| crystal | symmetry | system | method | remark | surface energy σ [J/m2] |
|---|---|---|---|---|---|
| Y2NBi | P4/nmm, No. 129 | (100) slab, 11.3 Å thin film | MACE-MPA-0 (machine-learned potential) | - | 0.94 |
| WV2TiN2 | Imm2, No. 44 | (100) slab, 3.9 Å thin film | PET-OMAD-S (machine-learned potential) | - | 2.16 |
| In3Se2S2 | C2/m | (110) surface, 7.4 Å film | r²SCAN+rVV10 | - | 0.66 |
| MnCrNb2 | Fm-3m, No. 225 | (110) slab, 10.8 Å thin film | PBEsol | - | 2.88 |
| Ru2Si | Pnma, No. 62 | (010) slab, 8.0 Å thin film | r²SCAN+D3(BJ) | - | 2.83 |
| Cu4Ag2Ni | R3m, No. 160 | (11-20) slab, 6.6 Å thin film | HSEsol | doubtful: it includes the strain energy of another functional's geometry | 1.10 |
| orthorhombic ruthenium diboride | - | (100) slab, 5.7 Å thin film | r²SCAN | - | 2.67 |
| Y3C | Immm | (010) surface, 5.0 Å film | r²SCAN+SOC | doubtful: it includes the strain energy of another functional's geometry | 0.86 |
| PdCa2H4 | I4/mmm, No. 139 | (100) slab, 7.0 Å thin film | r²SCAN | - | 0.92 |
| TiTaB3 | Cmcm | (001) surface, 7.7 Å film | r²SCAN+SOC | doubtful: it includes the strain energy of another functional's geometry | 3.85 |
| Ni3Rh | P63/mmc, No. 194 | (10-10) slab, 8.8 Å thin film | r²SCAN | - | 2.16 |
| CrHf2B6 | P6/mmm, No. 191 | (10-10) slab, 4.6 Å thin film | PBEsol | - | 3.38 |
| AuAg | P-3m1 | (0001) surface, 9.5 Å film | HSE06 | doubtful: it includes the strain energy of another functional's geometry | 0.63 |
| In2TaTi3C2 | P3m1, No. 156 | (11-20) slab, 7.8 Å thin film | MACE-MPA-0 (machine-learned potential) | - | 2.02 |
| Ca3CuN2O | P4/mmm | (110) surface, 12.3 Å film | HISS | doubtful: it includes the strain energy of another functional's geometry | 0.62 |
| Ni8Pt | I4/mmm, No. 139 | (100) slab, 15.0 Å thin film | HSEsol | doubtful: it includes the strain energy of another functional's geometry | 1.70 |
| Sn2V | I4/mcm, No. 140 | (101) slab, 4.1 Å thin film | r²SCAN | - | 0.80 |
| InVF3 | C2/m, No. 12 | (010) slab, 8.0 Å thin film | PBEsol | - | 0.38 |
| AlGa4As3Sb2 | R3m, No. 160 | (11-20) slab, 4.1 Å thin film | PET-OMat-S (machine-learned potential) | - | 0.39 |
| Ag2TeI4 | I4/m, No. 87 | (101) slab, 11.0 Å thin film | LDA | doubtful: it includes the strain energy of another functional's geometry | 0.16 |
| AgMgP | F-43m, No. 216 | (110) slab, 4.3 Å thin film | HSE06 | - | 0.65 |
| In2CuSb2 | P21/c, No. 14 | (001) slab, 8.4 Å thin film | HISS+SOC | doubtful: it includes the strain energy of another functional's geometry | 0.34 |
| RhIrLaAs2 | P4/nmm, No. 129 | (100) slab, 4.3 Å thin film | HSE06 | doubtful: it includes the strain energy of another functional's geometry | 0.99 |
| VPd5Cu4 | P4/mmm | (101) surface, 11.8 Å film | PBEsol | - | 2.06 |